Simulation summary

With PBEsol, we obtain for hexagonal ordered Ta₀.₄Nb₀.₆N in P6̄m2, no. 187 (-0.75% equibiaxial strain in (0001)) (remark: doubtful) a density of states within about 0.2 eV of the Fermi level of 0.069 states/eV per atom. Calculations on tetragonal ordered GeSe₀.₅Te₀.₅ in P4/mmm, no. 123 (P = 1.5 GPa) with r2SCAN yield a shear modulus (Hill average) of 48.77 GPa, a Young's modulus (Hill average) of 116.3 GPa, an elastic constant C11 of 126.9 GPa, an elastic constant C12 of 59.61 GPa, an elastic constant C13 of 2.37 GPa and an elastic constant C33 of 184.0 GPa.